First-principles data

Calculations on delafossite CuScO2 [R-3m, #166] with r2SCAN+rVV10 yield an EFG asymmetry parameter η at Sc of 0.00 and a ⁴⁵Sc quadrupolar coupling constant CQ of 19.90 MHz.
With r2SCAN+rVV10, we obtain for hexagonal CuScO3 [P6_3/mmc, #194] an EFG asymmetry parameter η at Sc of 0.00 and a ⁴⁵Sc quadrupolar coupling constant CQ of 26.38 MHz.